Computed values

| Crystal | Case | Functional | Remark | Trap energy ET − EV for the +2/+1 transition, with EV of 4H-SiC [eV] | Trap energy ET − EV for the +1/0 transition, with EV of 4H-SiC [eV] | Trap energy ET − EV for the 0/-2 transition, with EV of 4H-SiC [eV] |
|---|---|---|---|---|---|---|
| Si vacancy near the SiO₂/4H-SiC interface, with SiO₂ on both polar faces | 5.8 Å into the 4H-SiC from interface 1, the Si face, (0001), of 4H-SiC against SiO2, at a site bonded to 4 C | r2SCAN | one site in one model; the defect moves or rebonds away from this site; the same calculation in HSE06 missed its lab check | 0.96 | 1.59 | 1.89 |